{"formula": "Ta4Ir5Ga", "sg": "C2/m", "xc": "LDA", "calculated density [g cm⁻³]": 19.36, "energy above the lowest-energy combination of other phases [meV per atom]": 63, "total density of states (TDOS) at EF [per eV per atom]": 0.57}
{"formula": "ordered Ga0.75Al1.25O3", "sg": "No. 74", "xc": "HSE06", "calculated density [g cm⁻³]": 4.61, "energy above the lowest-energy combination of other phases [meV per atom]": 3}
{"formula": "FeGe16Si6O44(PO4)", "sg": "No. 5", "xc": "HSEsol", "calculated density [g cm⁻³]": 3.80, "energy above the lowest-energy combination of other phases [meV per atom]": 86}
{"formula": "Cu3Mg3HgSbO8", "sg": "No. 166", "xc": "r2SCAN+rVV10", "calculated density [g cm⁻³]": 6.19, "energy above the lowest-energy combination of other phases [meV per atom]": 20, "atomisation energy per atom [eV atom⁻¹]": 4.51}
{"formula": "YI2", "sg": "No. 164", "xc": "r2SCAN+rVV10", "calculated density [g cm⁻³]": 5.31, "energy above the lowest-energy combination of other phases [meV per atom]": 70, "atomisation energy per atom [eV atom⁻¹]": 3.84, "total density of states (TDOS) at EF [per eV per atom]": 0.59}
{"formula": "Rb4Sc3O6", "sg": "No. 189", "xc": "r2SCAN+rVV10", "calculated density [g cm⁻³]": 3.28, "energy above the lowest-energy combination of other phases [meV per atom]": 54, "atomisation energy per atom [eV atom⁻¹]": 5.27, "total density of states (TDOS) at EF [per eV per atom]": 0.11}
{"formula": "Pd3Se8", "sg": "R-3", "xc": "r²SCAN", "calculated density [g cm⁻³]": 6.67, "energy above the lowest-energy combination of other phases [meV per atom]": 32, "atomisation energy per atom [eV atom⁻¹]": 3.19, "total density of states (TDOS) at EF [per eV per atom]": 0.58}
{"formula": "ordered Sc1.5In0.5N", "sg": "No. 194", "xc": "r2SCAN+rVV10", "calculated density [g cm⁻³]": 5.12, "energy above the lowest-energy combination of other phases [meV per atom]": 7, "atomisation energy per atom [eV atom⁻¹]": 5.84, "total density of states (TDOS) at EF [per eV per atom]": 0.34}
{"formula": "SbAsTe3", "sg": "No. 161", "case": "no spin", "xc": "r2SCAN+rVV10", "calculated density [g cm⁻³]": 6.07, "atomisation energy per atom [eV atom⁻¹]": 2.71}
{"formula": "Rh2TiGa", "sg": "No. 12", "xc": "PBEsol", "calculated density [g cm⁻³]": 9.67, "total density of states (TDOS) at EF [per eV per atom]": 0.30}
{"formula": "La2Mo2O9", "sg": "No. 1", "xc": "r²SCAN", "calculated density [g cm⁻³]": 5.49, "energy above the lowest-energy combination of other phases [meV per atom]": 18, "atomisation energy per atom [eV atom⁻¹]": 6.31}
{"formula": "ordered Rb0.5K0.5Sn", "sg": "No. 142", "xc": "r2SCAN+rVV10", "calculated density [g cm⁻³]": 3.83, "energy above the lowest-energy combination of other phases [meV per atom]": 1, "atomisation energy per atom [eV atom⁻¹]": 2.55}
{"formula": "YbSiAs2", "sg": "No. 122", "xc": "r²SCAN", "calculated density [g cm⁻³]": 6.22, "atomisation energy per atom [eV atom⁻¹]": 3.76}
{"formula": "Sc5SiS4", "sg": "I4/m", "xc": "r²SCAN", "calculated density [g cm⁻³]": 3.46, "energy above the lowest-energy combination of other phases [meV per atom]": 2, "atomisation energy per atom [eV atom⁻¹]": 5.54, "total density of states (TDOS) at EF [per eV per atom]": 0.40}
{"formula": "CsMgScSe2S", "sg": "No. 11", "xc": "r2SCAN+rVV10", "calculated density [g cm⁻³]": 3.77, "energy above the lowest-energy combination of other phases [meV per atom]": 54, "atomisation energy per atom [eV atom⁻¹]": 4.30}
{"formula": "LaRuSi", "sg": "P4/nmm", "xc": "r²SCAN", "calculated density [g cm⁻³]": 6.86, "energy above the lowest-energy combination of other phases [meV per atom]": -32, "atomisation energy per atom [eV atom⁻¹]": 5.81, "total density of states (TDOS) at EF [per eV per atom]": 0.73}
{"formula": "ordered Hf0.5Zr0.5F4", "sg": "No. 5", "xc": "r²SCAN", "calculated density [g cm⁻³]": 5.76, "energy above the lowest-energy combination of other phases [meV per atom]": 6, "atomisation energy per atom [eV atom⁻¹]": 5.96}
{"formula": "Y4GaSe3", "sg": "No. 221", "xc": "r²SCAN", "calculated density [g cm⁻³]": 5.64, "energy above the lowest-energy combination of other phases [meV per atom]": 4, "atomisation energy per atom [eV atom⁻¹]": 5.12, "total density of states (TDOS) at EF [per eV per atom]": 0.27}
{"formula": "CrIrAu", "sg": "No. 129", "xc": "r²SCAN", "calculated density [g cm⁻³]": 16.18, "energy above the lowest-energy combination of other phases [meV per atom]": 97, "atomisation energy per atom [eV atom⁻¹]": 4.76, "total density of states (TDOS) at EF [per eV per atom]": 0.78}
{"formula": "NaMg4Ta4WRu2", "sg": "No. 123", "xc": "r²SCAN", "calculated density [g cm⁻³]": 8.90, "energy above the lowest-energy combination of other phases [meV per atom]": 50, "atomisation energy per atom [eV atom⁻¹]": 5.19, "total density of states (TDOS) at EF [per eV per atom]": 0.58}
{"formula": "Ag4SnGe3P4H12I8Br4", "sg": "No. 1", "xc": "HSEsol", "calculated density [g cm⁻³]": 4.16, "energy above the lowest-energy combination of other phases [meV per atom]": 13}
{"formula": "Mo36N19", "sg": "No. 8", "xc": "r²SCAN", "calculated density [g cm⁻³]": 9.48, "energy above the lowest-energy combination of other phases [meV per atom]": 20, "atomisation energy per atom [eV atom⁻¹]": 5.70, "total density of states (TDOS) at EF [per eV per atom]": 0.44}
{"formula": "Cs2PbHf2O6", "sg": "No. 4", "xc": "r²SCAN", "calculated density [g cm⁻³]": 7.40, "energy above the lowest-energy combination of other phases [meV per atom]": 63, "atomisation energy per atom [eV atom⁻¹]": 5.76}
{"formula": "Ir2TlAs2", "sg": "No. 139", "xc": "r²SCAN", "calculated density [g cm⁻³]": 11.35, "atomisation energy per atom [eV atom⁻¹]": 4.66, "total density of states (TDOS) at EF [per eV per atom]": 0.197}
{"formula": "LuZn3AuO5", "sg": "No. 160", "xc": "r²SCAN", "calculated density [g cm⁻³]": 8.15, "energy above the lowest-energy combination of other phases [meV per atom]": 36, "atomisation energy per atom [eV atom⁻¹]": 4.57}
{"formula": "NaSiO(OH)3", "sg": "No. 198", "xc": "r2SCAN+rVV10", "calculated density [g cm⁻³]": 2.10, "energy above the lowest-energy combination of other phases [meV per atom]": 51, "atomisation energy per atom [eV atom⁻¹]": 4.58}
{"formula": "Li6MgTe4", "sg": "No. 166", "xc": "r2SCAN+rVV10", "calculated density [g cm⁻³]": 3.77, "energy above the lowest-energy combination of other phases [meV per atom]": 22, "atomisation energy per atom [eV atom⁻¹]": 3.09}
{"formula": "Ca15Eu(O2)16", "sg": "I4/mmm", "xc": "r²SCAN", "calculated density [g cm⁻³]": 3.62, "energy above the lowest-energy combination of other phases [meV per atom]": 118, "atomisation energy per atom [eV atom⁻¹]": 4.66}
{"formula": "La8Ta7PO32", "sg": "No. 1", "xc": "r2SCANh", "calculated density [g cm⁻³]": 7.56, "energy above the lowest-energy combination of other phases [meV per atom]": 76}
{"formula": "B2 TiRu", "sg": "No. 221", "xc": "r²SCAN", "calculated density [g cm⁻³]": 8.58, "energy above the lowest-energy combination of other phases [meV per atom]": -266, "atomisation energy per atom [eV atom⁻¹]": 6.33, "total density of states (TDOS) at EF [per eV per atom]": 0.23}
{"formula": "Hf8B16H", "sg": "P3m1", "xc": "r²SCAN", "calculated density [g cm⁻³]": 11.11, "atomisation energy per atom [eV atom⁻¹]": 7.05, "total density of states (TDOS) at EF [per eV per atom]": 0.122}
{"formula": "Sc2Cr3O12", "sg": "No. 60", "xc": "r2SCAN+rVV10", "calculated density [g cm⁻³]": 2.72, "energy above the lowest-energy combination of other phases [meV per atom]": -76, "atomisation energy per atom [eV atom⁻¹]": 5.60}